Simulation summary

SiCO$_4$ (space group P4/nbm) by r2SCAN+rVV10 => m$_e$* 0.31 m₀
Ge2PBr, sheet, +2% biaxial strain in its plane by PBE => m$_e$* 0.18 m₀
ordered SnS$_{1.25}$Se$_{0.75}$ (space group P3m1), +2.4% biaxial strain in the (0001) plane by PBE+D3(BJ) => m$_e$* 0.34 m₀
Bi$_2$ScAlO$_6$ (space group P4/mmm) by r2SCAN => m$_e$* 0.19 m₀
MgPbSe2 (space group P3m1) by LDA => m$_e$* 0.38 m₀
ordered GeS$_{0.5}$Se$_{0.5}$ (space group P2$_1$/m) by PBEsol => m$_e$* 0.25 m₀
LiZn$_5$O$_3$F$_5$ (space group R3m) by vdW-DF2 => m$_e$* 0.32 m₀
TiVP$_4$O$_{14}$ (space group P1), -2% biaxial strain in the (001) plane by PBE (remark: doubtful: the gap is so narrow that the bands may be inverted) => m$_e$* 5.96 m₀
SnGe3Si2N8 (space group Imm2), +1% biaxial strain in the (001) plane by PBE => m$_e$* 0.24 m₀
P2Se3, sheet, +2% uniaxial strain in its plane, at right angles to a shortest lattice vector by PBEsol => m$_e$* 0.88 m₀
LuNbO$_4$ (lutetium niobate) (space group P-4m2) by PBE (remark: doubtful) => m$_e$* 0.63 m₀
SrCaC₂O₆ (space group Pmc2₁, No. 26) by r2SCAN+D4 => m$_e$* 1.02 m₀
scheelite-type silver perrhenate, +3.6% biaxial strain in the (100) plane, other dimensions held by PBEsol => m$_e$* 0.98 m₀
SnSi4C5 (space group R3m) by PBE => m$_e$* 0.34 m₀
TiSi$_3$C$_4$ (space group P3m1), -4.5% uniaxial strain along [11-20] by GFN1-xTB (tight binding) => m$_e$* 1.47 m₀
ZrTiN2O (space group Cc), -2% biaxial strain in the (001) plane by PBE => m$_e$* 1.16 m₀